Simulation summary

With MPB, on r2SCAN with the gap of HSE06, we obtain for Cd7MgO8 [#156] a shortest anomalous-dispersion wavelength λ_min of a waveguide of 1611 nm. Calculations on gamma-GaSe [R3m] with MPB, on r2SCAN with the gap of HSE06 (remark: the shortest wavelength that was tried) yield a shortest anomalous-dispersion wavelength λ_min of a waveguide of 794 nm. With MPB, on r2SCAN with the gap of HSE06, we obtain for Ba3GeO4 [Pmn21] a shortest anomalous-dispersion wavelength λ_min of a waveguide of 901 nm. With MPB, on r2SCAN with the gap of HSE06, we obtain for alpha-quartz GeO2 a shortest anomalous-dispersion wavelength λ_min of a waveguide of 664 nm. With MPB, on r2SCAN+rVV10 with the gap of HSE06, we obtain for C4KLaN8Si [#18] a shortest anomalous-dispersion wavelength λ_min of a waveguide of 723 nm. Calculations on layered perovskite Ca3O7Ti2 with MPB, on r2SCAN with the gap of HSE06 yield a shortest anomalous-dispersion wavelength λ_min of a waveguide of 672 nm. Calculations on Cd4S3Se [#31] with MPB, on r2SCAN+rVV10 with the gap of HSE06 yield a shortest anomalous-dispersion wavelength λ_min of a waveguide of 933 nm. Calculations on wurtz-stannite Cu2S4SiZn with MPB, on r2SCAN+rVV10 with the gap of HSE06 yield a shortest anomalous-dispersion wavelength λ_min of a waveguide of 662 nm. Calculations on AlCsO4Ti [#44] with MPB, on r2SCAN with the gap of HSE06 yield a shortest anomalous-dispersion wavelength λ_min of a waveguide of 726 nm. Calculations on In2Te5(I) with MPB, on r2SCAN+rVV10 with the gap of HSE06 (remark: the shortest wavelength that was tried) yield a shortest anomalous-dispersion wavelength λ_min of a waveguide of 1037 nm. With MPB, on r2SCAN with the gap of HSE06, we obtain for Bi2MoO6 [#29] a shortest anomalous-dispersion wavelength λ_min of a waveguide of 659 nm. Calculations on CaFe2O4-type In2O4Sr with MPB, on r2SCAN with the gap of HSE06 yield a shortest anomalous-dispersion wavelength λ_min of a waveguide of 659 nm.